Computed values

GaMgAs (C2) / HSE12 / computed band-gap energy: 0.6 eV
AlCuNi(010) (Cmcm), slab thickness = 17.6 Å / N12 / electronic density of states near the Fermi level (within about 0.2 eV): 0.413 states/eV per atom
HfTi2Se, (110) film, about 10 Å thick (on the ordered crystal's own axes) / hybrid DFT (HSE06) / workfunction: 3.2 eV
Sc2GeS (R-3m), S-site Cl (ClS), 1/7 substitution / hybrid DFT (HSE06) / energy of substitution: 1.0 eV
Pt7Rh2(10-10) (P-31m), slab thickness = 16.5 Å / hybrid DFT (HSE06) (remark: doubtful: it includes the strain energy of another functional's geometry) / γ_surf: 2.1 J/m^2
GeSiC (P1), neutral antisite Si on the C sublattice (SiC) (site 4 of 4), 48-site supercell / HISS / electronic density of states near the Fermi level (within about 0.4 eV): 0.092 states/eV per atom
Cu3Ni6Ru5Co (P31m) / DFT (r2SCAN) / electronic density of states near the Fermi level (within about 0.4 eV): 1.004 states/eV per atom / DOS spin polarization near E_F: -18.51 % / largest local magnetic moment (spin contribution): 1.645 Bohr magnetons
Ag3Pt2Sc3(10-10) (P-62m), slab thickness = 18.8 Å / rev-vdW-DF2 / electronic density of states near the Fermi level (within about 0.2 eV): 0.697 states/eV per atom
Pb8SSe3Te4 (R-3m) / hybrid DFT (HSE06) / computed largest eigenvalue gap in the neighborhood of the Fermi level: 0.927 eV / computed HOMO-LUMO energy gap ΔE_HL: 0.927 eV
Rh2BaSi2 (P21/c) / DFT (PBEsol) / volume per atom: 20 Å3/atom
WV3 (P4/mmm), W-site Mo (Mo(W)), 1/8 substitution / DFT-LDA / electronic density of states near the Fermi level (within about 0.4 eV): 1.337 states/eV per atom
VHfO4 (P2/c) / MACE-MPA-0 (machine-learned potential) / incompressibility: 161 GPa
Pb2SeTe(11-20) (R3m), slab thickness = 8.7 Å / DFT (r2SCAN) / valence band maximum below the vacuum level: 4.9 eV
Nb5Ge (Cmmm), (010) surface, 13.5 Å film / r²SCAN+SOC / electronic density of states near the Fermi level (within about 0.2 eV): 1.038 states/eV per atom
Ni3Ru4Cu (P2/m) / DFT (r2SCAN) / volume per atom: 12 Å3/atom
Ni7Ru (P-6m2) / MACE-MPA-0 (machine-learned potential) / transverse sound velocity v_t of the polycrystalline aggregate: 3.102 km/s / θ_D from elastic constants: 459.8 K
Al2GaP3(10-10) (P31m), slab thickness = 17.3 Å / PBEsol+D3 / electron affinity χ: 3.9 eV
ZnCu3Te4 (P-43m), neutral O interstitial (O(i)), 32-atom simulation cell, with respect to the elemental phases / BEEF-vdW (remark: doubtful: it includes the strain energy of another functional's geometry) / E_f: -0.5 eV
Al2CuY (C2/m), neutral vacancy on the Cu sublattice (VCu) (site 1 of 2), 36-atom simulation cell, with respect to the elemental phases / hybrid DFT (HSE06) (remark: doubtful: it includes the strain energy of another functional's geometry) / E_f: 1.8 eV
Ti6N5 (C2/m), neutral N interstitial, 33-atom cell, N-rich / DFT (PBEsol) / E_f: -2.5 eV
TiS3 (titanium trisulphide) (P21/m), Ti-site Fe (FeTi), 1/8 substitution / r²SCAN+rVV10 / energy of substitution: 4.8 eV
Fe4ScAs2(001) (P42/mnm), slab thickness = 9.3 Å / hybrid DFT (HSE06) / electronic density of states near the Fermi level (within about 0.2 eV): 0.236 states/eV per atom / DOS spin polarization near E_F: -80.07 % / largest local magnetic moment (spin contribution): 3.044 Bohr magnetons
AlGaB2N4 (P3m1), Ga-site Pb (PbGa) (site 2 of 2), 12.5% Pb doping / rMS-RPBEl / net spin magnetization integrated over the cell: 1 Bohr magnetons / largest local magnetic moment (spin contribution): 0.288 Bohr magnetons
γ-InSe (R3m), Pt substituting for In (site 2 of 2), 1 in 14 / DFT-LDA / computed largest eigenvalue gap in the neighborhood of the Fermi level: 0.235 eV / computed HOMO-LUMO energy gap ΔE_HL: 0.000 eV [experiment: undoped InSe (γ, R3m): band gap 1.25 eV (single crystal, 298 K, PL peak energy, exfoliated multilayer flake about 20 nm thick, photoluminescence)]
Sc4NiCu3 (P4/mmm) / PET-OMat-S (machine-learned potential) / C44: 47.47 GPa / Poisson's ratio from the Hill-averaged bulk and shear moduli: 0.327 / polycrystalline longitudinal sound velocity: 5.121 km/s / transverse sound velocity v_t of the polycrystalline aggregate: 2.597 km/s / θ_D from elastic constants: 338.3 K
GaScMg (P31m), neutral vacancy on the Ga sublattice (VGa) (next to 6 Mg and 3 Sc), 27-atom simulation cell, with respect to the elemental phases / DFT (PBEsol) / E_f: 1.8 eV
As2Se3 (diarsenic triselenide), Se-site Br (BrSe) (3-fold site) in a sheet, 1/27 substitution / DFT-LDA (remark: doubtful: it includes the strain energy of another functional's geometry) / energy of substitution: 0.6 eV
NbTa2Si2(100) (P4/mbm), slab thickness = 13.4 Å / MS-B86bl / workfunction: 4.3 eV
Al3Ga4Ba (P4/mmm) / DFT (r2SCAN) / electronic density of states near the Fermi level (within about 0.4 eV): 0.262 states/eV per atom
AlCu2Ag(110) (P4mm), slab thickness = 10.9 Å / DFT (PBEsol) / γ_surf: 1.3 J/m^2
Pb2NaRbAs2 (P3m1), Pb-site Sb (SbPb) (site 2 of 2), 1/8 substitution / PBEsol+SOC (remark: doubtful: it includes the strain energy of another functional's geometry) / energy of substitution: 0.2 eV
Sn2Al3PtCa3 (P-62m) / PET-MAD-S 1.6 (machine-learned potential) / formation enthalpy: -0.7 eV atom⁻¹